Calculated properties

Formula; Space group; System; Theory; WF [eV]
Mg2Pt4Pd2B; I4/mmm, tetragonal; (101) facet, 9.3 Å thick film; v2-sregTM; 5.04
Ti3Ga; Pmmn, orthorhombic; (100) facet, 4.6 Å thick film; DFT (PBEsol); 4.43
CuAuSn; F-43m, cubic; (110) facet, 4.3 Å thick film; HSEsol; 4.33
SnTe3; P4/nmm, tetragonal; (100) facet, 11.0 Å thick film; r2SCAN meta-GGA; 4.47
SrCo2Sb2; I4/mmm, tetragonal; (101) facet, 12.0 Å thick film; r2SCAN meta-GGA; 4.70
In5Sn6; C2/m, monoclinic; (100) facet, 9.1 Å thick film; DFT (PBEsol); 4.16
ScHfIr2; P4/mmm, tetragonal; (110) facet, 11.0 Å thick film; TM; 4.27
MgScCu2; Fm-3m, cubic; (110) facet, 8.9 Å thick film; TM; 3.69